Computed values

At the EAM (force field) level, Co3Pt5 (space group Pmm2) shows a shear modulus (Hill average) of 40.37 GPa, a Young's modulus (Hill average) of 113.6 GPa, a Poisson's ratio (Hill average) of 0.407, a longitudinal speed of sound in a polycrystal of 3.818 km/s, a transverse speed of sound in a polycrystal of 1.513 km/s and an elastic Debye temperature of 214.0 K.

According to PBEsol, Pu2InGe (space group P4/mmm) (remark: not the ground state) has a volume of 22.4 Å³/atom.

According to HSE06, Ba4Sr3MgGe4 (space group Pm) (under biaxial strain of +2.25% in the (001) plane) has a volume of 35.5 Å³/atom.

According to HSE06+D3(BJ), CS14 (space group R-3m) (at p = 6 GPa) has a lowest optical phonon at the zone centre (negative if imaginary) of 36.48 cm⁻¹.

According to PET-OMat-S (machine-learned potential), TiZnAl (space group P6_3/mmc) has an elastic constant C44 of 88.27 GPa, a Poisson's ratio (Hill average) of 0.199, a longitudinal speed of sound in a polycrystal of 6.500 km/s, a transverse speed of sound in a polycrystal of 3.986 km/s and an elastic Debye temperature of 523.8 K.

According to HSE06+D3, Kr (space group Fm-3m) has a volume of 54.5 Å³/atom.

At the PET-OMAD-S (machine-learned potential) level, NbMo4PtAl2 (space group Pm) shows a formation energy of -0.22 eV/atom.

At the PBEsol level, LaAgGa2Al (space group I-4m2) shows a formation energy of -0.55 eV/atom.